Computed values

Y$_{3}$Ir$_{2}$Ge$_{4}$ (#12) / r2SCAN / nearest neighbours (Ge–Ge): 2.45 Å / nearest neighbours (Ir–Ge): 2.49 Å / nearest neighbours (Y–Ge): 2.93 Å
CaIn$_{4}$Sn (#63) / r2SCAN / nearest neighbours (In–In): 3.01 Å / nearest neighbours (Ca–Sn): 3.23 Å / nearest neighbours (In–Sn): 3.23 Å
ScRh$_{6}$Si$_{4}$ (#187) / r2SCAN / formation energy: -1.00 eV per atom
Mg$_{2}$CuZn (#63) / r2SCAN / interband ε2 (0.5 eV): 58 / interband ε2 (0.75 eV): 48 / interband ε2 (1 eV): 66 / interband ε2 (1.25 eV): 71 / interband ε2 (1.5 eV): 46 / interband ε2 (2 eV): 23
BaPd3Rh4O12 (Im-3) / r2SCAN / reflectance (450 nm): 39 % / reflectance (550 nm): 33 % / reflectance (633 nm): 31 % / reflectance (650 nm): 31 %
Pt$_{3}$Zn (#139) / r2SCAN / mean Bader basin volume (Pt): 16.5 Å³ / mean Bader basin volume (Zn): 9.8 Å³
FeGa2F9 (P-3m1) / r²SCAN+U / elastic constant (C11): 198 GPa / elastic constant (C12): 70.1 GPa / elastic constant (C13): 101 GPa / elastic constant (C33): 168 GPa / elastic constant (C44): 95.4 GPa / elastic constant (C14): -44.0 GPa
La$_{3}$Ir$_{4}$Sn$_{4}$ (#217) / r2SCAN / nearest neighbours (Ir–Sn): 2.54 Å / nearest neighbours (La–Sn): 3.32 Å